We ran r2SCAN on diffusion of the pair of substitutional Mn and a vacancy on Al sites along the Σ5 (210)[001] symmetric tilt grain boundary in L12 Al3Sc (remark: not checked against measurements) and found that its E_segr vs the same defect in bulk Al3Sc (<0 = bound) is -1.48 eV.
We ran PBEsol on diffusion of the pair of substitutional P and a vacancy on Al sites along the coincidence interface of Al3Sc(111) with O-terminated α-quartz SiO2(0001) (3:4 lattice match, 30° rotation, strains of 1.7% and 1.7% in SiO2) (remark: the same calculation in r2SCAN missed its lab check; an idealized interface; a lower structure may exist) and found that its E_segr vs the same defect in bulk Al3Sc (<0 = bound) is -2.61 eV.